DFT results

r2SCAN+rVV10 run on Ta ad-cluster of 2 atoms on Mo(110), lowest in energy among the flat-lying isomers finished: minimum Ta–Ta distance within the cluster = 2.69 Å, distance to the nearest surface Mo atom = 2.50 Å, cluster charge by Bader (QTAIM) partitioning = 0.35 e, cluster net spin magnetic moment from Hirshfeld analysis = 0.0 μ_B, energy to detach the cluster from the support with its shape held frozen (positive if bound) = 12.02 eV